Crystal	Space group	System	Theory	Result
delafossite CuFeO2	-	gap: HSE06, wavelength: 589, thickness: 50	r²SCAN+U with independent particles and HSE06's gap, at long wavelengths	long-wave refractive index by independent particles 2.50; long-wave birefringence by independent particles 0.130
NaV3O8	P2_1/m, monoclinic	-	r²SCAN+rVV10	density 3.46 g/cm³; energy above competing phases -13 meV/atom; cohesive energy 5.76 eV/atom